Calculated properties

HSE06 on r2SCAN geometries predicts that an In atom (bonded to 5 O; 3.98 Å from the defect) at an O vacancy holding one H (charge +1; as H on metal; the missing O was bonded to 2 In, 1 Ga and 1 Zn; nearest metals Zn at 2.1 Å, Ga at 2.2 Å, In at 2.6 Å, In at 2.7 Å and Ga at 3.3 Å) in amorphous InGaZnO₄ with a low mass density of 4.75 g cm⁻³ (remark: such values missed their lab check, which had only other elements; a learned potential made the glass) has a ¹¹⁵In NMR quadrupolar coupling parameter C_Q of 231 MHz.